DFT results

Formula; System; Method; Remark; ⁶⁷Zn quadrupolar coupling constant C_Q [MHz]; Asymmetry parameter of the nuclear quadrupole interaction
InGaZnO4 (amorphous, quench rate = 270 K/ps); "Zn atom (bonded to 5 O; 2.48 Å from the defect) at interstitial H (charge +1; as a hydroxyl; nearest metals Zn at 2.5 Å, Ga at 2.6 Å, In at 2.6 Å, Zn at 2.9 Å and In at 3.1 Å)"; DFT (r2SCAN); "such values missed their lab check; a learned potential made the glass"; -7.7; 0.30